Computed values

Calculations on Ca$_{2}$GeTe$_{2}$F$_{2}$ (space group P-4m2) with SCAN+rVV10 yield a hole conductivity effective mass (directional harmonic mean) of 0.567 mₑ.